Computed values

calcium yttrium silver selenide (Ca2YAgSe4) (P2/m, No. 10); MS0; formation energy per atom -1.68 eV per atom
vanadium ruthenium silicide (VRu2Si) (Fm-3m, No. 225), under 10 GPa; DFT-LDA (remark: not the ground state); DOS near EF (about ±0.2 eV) 1.009 states/eV per atom; mean carrier speed at the Fermi energy 1.965 10⁵ m/s; electron spin polarization in an energy window around EF 34.98 %; highest spin moment of any atom 0.471 Bohr magnetons